Computed values

With rev-vdW-DF2, we obtain for the reaction Cu(P(CH3)3)(acac)* → Cu(acac)* + P(CH3)3* on Al/Cu-terminated η2-CuAl(001) (axes b < c < a) (acac: acetylacetonate) a Cu-P separation at the saddle point for the dissociating bond of 3.60 Å, a ν_imag of the transition state (magnitude, slab frozen) of 63 cm^-1, a Q_ads^TS (Bader, net) of -1.44 e and a zero-point energy contribution to the forward activation barrier of -0.03 eV.